{"compound": "Al₄Ge₄Sc₃Y", "space_group": "Cm, No. 8", "method": "r²SCAN", "remark": "without LO-TO splitting", "highest phonon wavenumber at q = 0 (without LO–TO splitting) [1/cm]": 351}
{"compound": "GaLi₂", "space_group": "Cmcm, No. 63", "system": "-2% strain applied along the [010] axis", "method": "r²SCAN", "remark": "without LO-TO splitting", "highest phonon wavenumber at q = 0 (without LO–TO splitting) [1/cm]": 428}
{"compound": "AsBaO₃", "space_group": "Fm3̄m, No. 225", "method": "PBEsol", "remark": "without LO-TO splitting", "highest phonon wavenumber at q = 0 (without LO–TO splitting) [1/cm]": 555}
{"compound": "PNO", "space_group": "Cc", "system": "+3% biaxial strain in the (001) plane", "method": "r²SCAN", "remark": "without LO-TO splitting", "highest phonon wavenumber at q = 0 (without LO–TO splitting) [1/cm]": 1332}
{"compound": "ordered CdS₀.₇₅Se₀.₂₅", "space_group": "R3m, No. 160", "method": "PBEsol", "remark": "without LO-TO splitting", "highest phonon wavenumber at q = 0 (without LO–TO splitting) [1/cm]": 291}
{"compound": "B₂NP", "space_group": "P4̄m2, No. 115", "system": "biaxially strained by -3% in the (110) plane", "method": "PBEsol", "remark": "without LO-TO splitting", "highest phonon wavenumber at q = 0 (without LO–TO splitting) [1/cm]": 1013}
{"compound": "Rb2SiGeH6", "space_group": "Pm", "method": "r²SCAN", "remark": "without LO-TO splitting", "highest phonon wavenumber at q = 0 (without LO–TO splitting) [1/cm]": 1953}
{"compound": "MgCdZn2Se4", "space_group": "R3m", "system": "on the lattice of MgCdZn2S4", "method": "PBEsol", "remark": "without LO-TO splitting", "highest phonon wavenumber at q = 0 (without LO–TO splitting) [1/cm]": 373}
{"compound": "AuTi₂", "space_group": "I4/mmm, No. 139", "method": "rVV10", "remark": "without LO-TO splitting", "highest phonon wavenumber at q = 0 (without LO–TO splitting) [1/cm]": 297}
{"compound": "ordered In₀.₆₂₅Al₀.₃₇₅P", "space_group": "R3m, No. 160", "method": "PET-MAD-S 1.6 (machine-learned potential)", "remark": "without LO-TO splitting", "highest phonon wavenumber at q = 0 (without LO–TO splitting) [1/cm]": 456}
{"compound": "AgAsCu₂O₄", "space_group": "I4̄2m, No. 121", "method": "MACE-MPA-0 (machine-learned potential)", "remark": "doubtful: it relaxed to a cell whose proportions differ from the given one's by over 8%; without LO-TO splitting", "highest phonon wavenumber at q = 0 (without LO–TO splitting) [1/cm]": 642}
{"compound": "ordered ScTe₀.₅S₀.₅", "space_group": "P6₃/mmc, No. 194", "method": "PBEsol", "remark": "without LO-TO splitting", "highest phonon wavenumber at q = 0 (without LO–TO splitting) [1/cm]": 356}
{"compound": "In2Al2N3P", "space_group": "Cm", "method": "PBEsol", "remark": "without LO-TO splitting", "highest phonon wavenumber at q = 0 (without LO–TO splitting) [1/cm]": 671}
{"compound": "BiMg₄P₂Rb", "space_group": "P4/mmm, No. 123", "method": "r²SCAN", "remark": "without LO-TO splitting", "highest phonon wavenumber at q = 0 (without LO–TO splitting) [1/cm]": 329}
{"compound": "Al₃GaN₂P₂", "space_group": "P3m1, No. 156", "system": "(0001) biaxial strain, ε∥ = +4.5%, ε⊥ = 0", "method": "PBEsol", "remark": "without LO-TO splitting", "highest phonon wavenumber at q = 0 (without LO–TO splitting) [1/cm]": 644}
{"compound": "Ag₂GaO₄Tl", "space_group": "P3̄m1, No. 164", "method": "PBEsol", "remark": "without LO-TO splitting", "highest phonon wavenumber at q = 0 (without LO–TO splitting) [1/cm]": 634}